Computed values

AM05 run on Be3Mn4Si3O12S (space group P-43n) finished: bulk modulus = 114 GPa [experimental value: bulk modulus 111 GPa (helvite, single crystal, single-crystal compression)]
r²SCAN run on Rb2CO3 (space group P21/c) finished: calculated minimum vertical gap between the valence and conduction bands = 4.17 eV
r²SCAN0 run on monoclinic K2AgIn3Se6 (space group C2/c), r2SCAN+rVV10 optimized structure finished: calculated bandgap energy = 3.03 eV
vdW-DF2 run on monoclinic Pb2VO2(SeO3)2Cl (space group P2_1) finished: calculated bandgap energy = 1.57 eV [experimental value: Pb2VO2(SeO3)2Cl (monoclinic): band gap 2.41 eV]
PET-OMat (a learned potential that was trained on PBE), at its own relaxed structure and not DFT's run on LaAl (space group Cmcm) finished: average volume per atom = 26.6 Å^3/atom
r²SCAN run on fluorite-type strontium chloride finished: ε(0) = 7.3 [experimental value: static permittivity 9.19 (298 K)]
G0W0 from r²SCAN run on wurtz-kesterite Li2ZnSnSe4, at the r2SCAN geometry finished: calculated bandgap energy = 3.15 eV [experimental value: band gap 1.87 eV (monoclinic)]
GGA-PBE run on TaMn2 (space group P63/mmc) finished: lattice parameter a = 4.808 Å [experimental value: a = 4.86, c = 7.94 Å (MgZn2 type (C14))]